| compound | theory | shortest distance to an Pt atom at the bottom of the step [angstrom] | AIM atomic charge at the step's foot [e] | unsigned Hirshfeld atomic spin moment at the foot of the step [μ_B] |
|---|---|---|---|---|
| isolated Ni adatom at a close-packed step edge of Pt(100) | r2SCAN+rVV10 | 2.45 | 0.54 | 1.33 |